First-principles data

According to r2SCAN, V₂WZn [P4/mmm] has a second-order elastic constant C11 of 339 GPa, a second-order elastic constant C12 of 121 GPa, a second-order elastic constant C13 of 105 GPa, a second-order elastic constant C33 of 217 GPa, a second-order elastic constant C44 of 108 GPa and a second-order elastic constant C66 of 117 GPa.
At the r2SCAN level, CaMg₂In [F4̄3m] shows a reflectance at a wavelength of 450 nm of 70 %, a reflectance at a wavelength of 550 nm of 70 %, a reflectance at a wavelength of 633 nm of 67 % and a reflectance at a wavelength of 650 nm of 67 %.
At the r2SCAN+rVV10 level, Ba2IrGa [R3m] shows a L* of 73, a CIELAB a* of -3, a CIELAB b* of -1 and a CIELAB chroma C* of 3.
According to r2SCAN, SrMg3Ir2 [P6/mmm] has a worst-axis ρ_0λ of 39.8 ×10⁻¹⁶ Ω m².
At the r2SCAN level, MnPt2Ga2 [Pmmn] shows a magnetic polarization J of 0.61 T and a spin polarisation at the Fermi level of 11 %.
At the r2SCAN+rVV10 level, Ce2SiBr2 [R-3m] shows an electron effective mass m* of 0.54 m0.
At the r2SCAN level, MoNi₅Cu₂ [I4/mmm] shows a volume-normalized absorption cross section of a small nanosphere in water (400–700 nm) of 9.8 μm²/μm³ and a volume-normalized absorption cross section of a small nanosphere in water (700–1350 nm) of 2.5 μm²/μm³.
According to r2SCAN, Y5Rh4Ge10 [P4/mbm] has a 4p-projected electron count per Ge site in the occupied bands of 2.8 and a band center ε_4p − E_F of occupied Ge states of -3.14 eV.
At the r2SCAN level, Ca₂GaSn₂ [C2/m] shows an unscreened intraband plasma energy of 2.39 eV, a smallest principal value of unscreened ħω_p of 2.32 eV, a lowest plasmon excitation energy of 12.61 eV, a solar absorptance α_s (opaque) of 47 %, a luminous transmittance T_lum for a 10 nm thin film of 21 % and a spectral extent of optical hyperbolicity of 0.00 eV.
At the r2SCAN level, Mg₅NiPt₄ [P4/mmm] shows a reflectance at a wavelength of 450 nm of 60 %, a reflectance at a wavelength of 550 nm of 60 %, a reflectance at a wavelength of 633 nm of 65 % and a reflectance at a wavelength of 650 nm of 67 %.
According to r2SCAN shifted to the HSE06 gap, Y₅O₄F₇ [C2] has a static refractive index n(0) of 1.72, a high-frequency dielectric constant of 2.97, an index of refraction at 589 nm of 1.74, a long-wavelength refractive-index anisotropy of 0.032, a birefringence at 589 nm of 0.034 and an Abbe value of 63.
According to r2SCAN, Y₅RuAu₄ [P4/mmm] has a 4d-projected electron count per Y site in the occupied bands of 2.1, a band center ε_4d − E_F of occupied Y states of -2.48 eV, a 4d-projected electron count per Ru site in the occupied bands of 7.5, a band center ε_4d − E_F of occupied Ru states of -1.74 eV, a 5d-projected electron count per Au site in the occupied bands of 9.6 and a band center ε_5d − E_F of occupied Au states of -5.08 eV.